DFT results

formula, space group, case, theory, remark, result
Li3O4Pu, I4/mmm, -, SevenNet-0 (machine-learned potential), -, formation energy from the elements -2.51 eV atom⁻¹
Hf3Se7TeV, P3m1, -, rev-vdW-DF2+SOC, -, electronic DOS in a window of about ±0.4 eV centered on the Fermi energy 0.327 states/eV per atom; maximum local spin moment 1.284 μB; largest magnitude of the atomic orbital moment μ_L 0.020 μB
AuMg4PtRh2, R-3m, -, r2SCAN meta-GGA, -, formation energy from the elements -0.68 eV atom⁻¹
Co4NiPd, P-6m2, -, HSEsol, -, V/N 12.0 Å3/atom
Ga5Ir2, C2/c, "-3% uniaxial deformation along [010], cell otherwise fixed", HSE06 hybrid DFT, -, "electronic DOS in a window of about ±0.4 eV centered on the Fermi energy 0.135 states/eV per atom; strain energy 11.21 meV atom⁻¹; uniaxial stress (+ tensile, − compressive) -7.623 GPa"
Mo3S7SeTa, P3m1, -, DFT-LDA, doubtful: it includes the strain energy of another functional's geometry, formation energy from the elements -1.06 eV atom⁻¹
Hg2Mg3SeTe4, R3m, (0001)-plane biaxial strain: +2%, DFT (PBEsol), -, V/N 33.2 Å3/atom
low-temperature monoclinic barium bismuthate, P2_1/c, (001)-plane biaxial strain: +3%, mTASK, -, computed band gap 0.28 eV
Cd5HgS4Te2, P3m1, -, BEEF-vdW, -, C44 11.53 GPa; Poisson's ratio ν_H in the Hill approximation 0.355; polycrystalline longitudinal sound velocity 3.340 km s⁻¹; shear sound speed (polycrystalline) 1.582 km s⁻¹; elastic-constant Debye temperature T_D 170.3 K
WMn2Zn, P4/mmm, -, WC, -, magnetic moment per atom 0.43 μB per atom
AgCdPd2, Fm-3m, -, rSCAN, -, electronic DOS in a window of about ±0.2 eV centered on the Fermi energy 0.243 states/eV per atom; mean Fermi speed 8.689 10⁵ m/s
CuGa2Te4, P-42m, -, PET-MAD-S 1.6 (machine-learned potential), -, C44 27.31 GPa; Poisson's ratio ν_H in the Hill approximation 0.289; polycrystalline longitudinal sound velocity 3.262 km s⁻¹; shear sound speed (polycrystalline) 1.776 km s⁻¹; elastic-constant Debye temperature T_D 190.8 K
Al4AsGaSb4, Imm2, under 2 GPa, DFT (PBEsol), -, computed band gap 0.62 eV
BaCaPd2Si2, P4mm, -, OFR2, -, computed band gap 0.00 eV
Cs2Mg2KTlTe4, Cm, +4.5% shear strain between [100] and [010], N12, -, average electron effective mass 0.39 mₑ
Nb2ZnAl3, R-3m, -, HSE06 hybrid DFT, -, electronic DOS in a window of about ±0.2 eV centered on the Fermi energy 0.233 states/eV per atom; Hill-averaged shear modulus G_H 115.0 GPa; polycrystalline Young's modulus (Hill) 276.0 GPa; C11 300.6 GPa; C12 76.99 GPa; C13 74.77 GPa